DFT results

crystal & space group & observed & functional & result \\
\hline
Li$_{6}$WO$_{6}$ & R$\bar{3}$, no. 148 & - & r2SCAN meta-GGA & electrons per atom (filled shells, W 5d) 3.1; band centre from the valence band top (filled shells, W 5d) -4.05 eV; electrons per atom (filled shells, O 2p) 5.2; band centre from the valence band top (filled shells, O 2p) -1.86 eV \\
La3Cu2AgIn3 & P-62m & - & r2SCAN meta-GGA & field gradient Vzz (La) 5.50 ×10²¹ V/m²; field gradient's asymmetry (La) 0.40; quadrupole coupling size (La) 27.4 MHz; highest NQR line (La) 5.78 MHz; field gradient Vzz (Cu) 5.70 ×10²¹ V/m²; field gradient's asymmetry (Cu) 0.00 \\
Cs$_{5}$H$_{2}$F$_{3}$ & C2/m, no. 12 & - & r2SCAN+rVV10 & mean electron mass 0.85 electron masses \\
InTi5Se2S6 & C2/m & - & r2SCAN meta-GGA & energy of formation -1.45 eV per atom \\
C$_{26}$H$_{38}$N$_{6}$Ni & C2/m, no. 12 & - & r2SCAN+rVV10 & energy above hull 139 meV/atom; cohesive energy 4.62 eV/atom; density 1.30 g/cm³ \\
EuCdB$_{5}$O$_{10}$ & P2$_{1}$/c, no. 14 & - & r2SCAN meta-GGA & mean electron mass 28.00 electron masses \\
SrHf$_{4}$Se$_{8}$ & R$\bar{3}$m, no. 166 & - & r2SCAN+rVV10 & mean Bader charge (Sr) 1.52 e; mean Bader charge (Hf) 1.98 e; mean Bader charge (Se) -1.18 e \\
AlCrCl$_{6}$ & C2, no. 5 & - & r2SCAN+U+rVV10 & energy above hull 0.0 meV/atom; density 2.73 g/cm³ \\
RhPd$_{3}$Si$_{2}$ & Pmc2$_{1}$, no. 26 & - & r2SCAN meta-GGA & states at the Fermi level per eV per atom of its element (Rh 4d) 0.45; states at the Fermi level per eV per atom of its element (Pd 4d) 0.13; states at the Fermi level per eV per atom of its element (Si 3p) 0.19 \\
Na2USe4 & Cmmm & - & r2SCAN+SOC & valence spin splitting 0.00 meV; valence spin splitting coefficient α 0.00 eV Å; conduction spin splitting 0.00 meV; conduction spin splitting coefficient α 0.00 eV Å \\
Mg$_{2}$ZrSn & P4/mmm, no. 123 & - & r2SCAN meta-GGA & elastic constant (C11) 136 GPa; elastic constant (C12) 59.8 GPa; elastic constant (C13) 35.0 GPa; elastic constant (C33) 132 GPa; elastic constant (C44) 56.8 GPa; elastic constant (C66) 63.7 GPa \\
MnCr$_{2}$TaO$_{8}$ & Cmmm, no. 65 & - & r2SCAN+U & Curie Weiss temperature 298 K \\
Cu2TeSe & R3m & - & r2SCAN meta-GGA & electrons per atom (filled shells, Cu 3d) 9.6; band centre from the Fermi level (filled shells, Cu 3d) -2.70 eV; electrons per atom (filled shells, Te 5s) 1.8; band centre from the Fermi level (filled shells, Te 5s) -11.40 eV; electrons per atom (filled shells, Te 5p) 4.5; band centre from the Fermi level (filled shells, Te 5p) -2.91 eV \\
KUWO$_{6}$ & Imma, no. 74 & - & r2SCAN+U & field gradient Vzz (K) 0.63 ×10²¹ V/m²; field gradient's asymmetry (K) 0.60; quadrupole coupling size (K) 0.912 MHz; highest NQR line (K) 0.483 MHz; field gradient Vzz (W) 7.61 ×10²¹ V/m²; field gradient's asymmetry (W) 0.51 \\
Ni$_{5}$Si$_{3}$ & C2/c, no. 15 & - & r2SCAN meta-GGA & reflectance (450 nm) 39 %; reflectance (550 nm) 52 %; reflectance (633 nm) 57 %; reflectance (650 nm) 58 % \\
CaCu5-type LaCo$_{5}$ & - & density = 8 g/cm³ (CaCu5 type) & r2SCAN meta-GGA & density 8.18 g/cm³ \\